First-principles data

DFT-PBEsol gives Fe3Sn (P63/mmc) a density of 8.970 g/cm³, a mean distance to the nearest neighbour of 2.512 Å, a lattice constant a of 5.351 Å, a lattice constant c of 4.274 Å and a mean distance from the Sn site to its 12 nearest neighbours of 2.696 Å. In experiments on it, a = 5.44, c = 4.36 Å (D0_19, oxygen-stabilised phase).
PET-MAD-S 1.6 (machine-learned potential) gives Sn3SiGe4 (P-43m) a volume of 26.9 Å³/atom.
RPBE predicts that In2GaAlO6 (indium gallium aluminum oxide) (P-6m2) has a calculated band gap of 1.50 eV.
DFT-PBEsol predicts that CrTiCN (Cm) has a shortest distance from N to its first shell of neighbours of 2.081 Å and a longest distance from N to its first shell of neighbours of 2.101 Å.
optB88-vdW gives LaYO3 (lanthanum yttriate) (P3m1) a lowest optical phonon at the zone centre (negative if imaginary) of 119.3 cm⁻¹.
DFT-PBE predicts that CuInF4 (copper indium fluoride) (Cmmm) ([010]–[100] shear strain: +5.4%) (remark: doubtful) has a density of states within about 0.2 eV of the Fermi level of 0.251 states/eV per atom and a spin polarisation near the Fermi level of -73.36 %.
GFN1-xTB (tight binding) predicts that GeSi2N4 (P2_1/m) has a mean electron mass of 0.98 m_e.
DFT-PBEsol gives La3Ti2FeO9 (P4/mmm) (remark: doubtful) a net moment of 0.08 μB/atom.
SevenNet-l3i5 (machine-learned potential) gives Zn6S5Se (P3m1) (-2% equibiaxial strain in (0001)) a volume of 20.3 Å³/atom.
rVV10 gives SnBiSbS4 (R3m) a volume of 25.9 Å³/atom.
DFT (LDA) predicts that HfZrSe2Te2 (Pm) (uniaxial [001] strain of -1.6%) has a volume of 25.6 Å³/atom.
DFT-PBE gives SiC7 (P-43m) a calculated band gap of 2.70 eV.